ordered Ga0.5Al0.5P (No. 26)
functional: PET-MAD-S 1.6+D3(BJ) (machine-learned potential)
E_f: -0.6 eV per atom

TiCoSi (P4/nmm)
functional: DFT-r2SCAN
E_f: -0.7 eV per atom

Zr6Ti4CuAg intermetallic (No. 139)
functional: PET-MAD-S 1.6 (machine-learned potential)
E_f: 0.0 eV per atom

Ba1 Cu1 La1 S2 Te1 (No. 63)
functional: PBEsol+D3
E_f: -1.6 eV per atom

BaSr2V2O8 (R3m)
functional: DFT-r2SCAN
E_f: -3.1 eV per atom

Y2Sc2As3S (Cmmm)
functional: DFT-r2SCAN
E_f: -1.8 eV per atom

F1 H3 K4 (No. 139)
functional: WC
remark: doubtful: it includes the strain energy of another functional's geometry
E_f: -0.8 eV per atom

InAlPAs (P-4m2)
functional: DFT-r2SCAN
E_f: -0.5 eV per atom